DFT results

When an In atom (bonded to 5 O; 2.89 Å from the defect) at interstitial H (charge +1; as a hydroxyl; nearest metals Zn at 2.5 Å, In at 2.8 Å, In at 2.9 Å, In at 2.9 Å and In at 3.0 Å) in amorphous InGaZnO_x (In/Ga/Zn molar ratio 10/1/1) is calculated with DFT-r2SCAN (remark: not checked against measurements; a learned potential made the glass; without the cell's charged background, about 0.2 eV higher per unit of positive charge; with the core hole its sign may differ), the initial-state In 1s binding-energy shift (relative to its element's mean in the defect-free film) is 0.96 eV and the initial-state In 1s binding-energy shift (relative to the same atom without the defect) is 0.14 eV.
We ran DFT-HSE06 on a Si vacancy near the interface of Si2N2O on Si(001) (0.9 Å into the Si from interface 1, at a site bonded to 2 N + 2 Si) (remark: one site in one model) and found that its net spin moment (charge state -3) is 1 μB, its shortest distance across the vacancy, N-N (charge state -3) is 2.93 Å and its largest Hirshfeld spin of one atom, on Si (charge state -3) is 0.33 μB.
When a C atom (in C6H18N3Zr; bonded to 3 H and N; one of 6 alike) of the adsorbed product of the step Zr(NMe2)4 → Zr(NMe2)3* + NMe2* on bare TiN(100) (coverage 0.86 per nm²) is calculated with r2SCAN+rVV10 (remark: the program warned about the relaxation's electronic state; the product may have lower forms), the shortest bond length C-H is 1.09 Å, the longest bond length C-H is 1.10 Å, the bond length C-N is 1.46 Å and the height above the adsorbate-free surface's top heavy atom is 2.8 Å.
We ran harmonic transition-state theory on RPBE//rev-vdW-DF2 on the reaction H2* + Cl* → HCl* + H* on Al-terminated D023-ZrAl3(110) (remark: DFT didn't follow the whole path) and found that its log10 of the forward rate constant in s⁻¹ (200 °C, per site at unit coverages) is -6.3, its log10 of the forward rate constant in s⁻¹ (300 °C, per site at unit coverages) is -3.5, its log10 of the forward rate constant in s⁻¹ (400 °C, per site at unit coverages) is -1.6 and its log10 of the backward rate constant in s⁻¹ (300 °C, per site at unit coverages) is 9.3.